First-principles data

We ran HSE06 on ordered Mg0.5Zn0.5Se [P-42_1m, no. 113] (2 + 2 superlattice) and found that its atomic volume is 26 Å³ per atom.

When RhSnS [P21/c] is calculated with PBEsol, the atomic volume is 18 Å³ per atom.